At the r2SCAN+rVV10 on rescaled r2SCAN geometries level, an interstitial B atom in trinickel aluminide in Pm3̄m (in equilibrium with B₂H₆ and H₂ at 1 bar each, compound phases excluded) (remark: not checked against measurements; run without spin, though r2SCAN would give the crystal moments; beyond the dilute limit, so only a formal value) shows a log10 of the solubility in B atoms per host atom (100 °C) of 17.7, a log10 of the solubility in B atoms per host atom (400 °C) of 11.8 and a log10 of the solubility in B atoms per host atom (800 °C) of 9.1.

According to r2SCAN+rVV10 on rescaled r2SCAN geometries, an interstitial B atom in tungsten in Im3̄m (in equilibrium with B₂H₆ and H₂ at 1 bar each, compound phases excluded) (remark: the same calculation in r2SCAN missed its lab check on heats of solution) has a log10 of the solubility in B atoms per host atom (100 °C) of -23.5, a log10 of the solubility in B atoms per host atom (400 °C) of -10.6 and a log10 of the solubility in B atoms per host atom (800 °C) of -4.5.

According to PBEsol on rescaled RPBE geometries, vacancy-trapped boron in cobalt in P6₃/mmc (ferromagnetic host with equilibrated vacancies, in 1 bar B₂H₆ + 1 bar H₂, compound phases excluded) (remark: not checked against measurements; beyond the dilute limit, so only a formal value) has a log10 of the solubility in B atoms per host atom (100 °C) of -0.7, a log10 of the solubility in B atoms per host atom (400 °C) of 2.7 and a log10 of the solubility in B atoms per host atom (800 °C) of 4.4.

At the r2SCAN+rVV10 on rescaled r2SCAN geometries level, an interstitial B atom in OsAl in Pm3̄m (in equilibrium with B₂H₆ and H₂ at 1 bar each, compound phases excluded) (remark: not checked against measurements; beyond the dilute limit, so only a formal value) shows a log10 of the solubility in B atoms per host atom (400 °C) of -1.6 and a log10 of the solubility in B atoms per host atom (800 °C) of 1.0.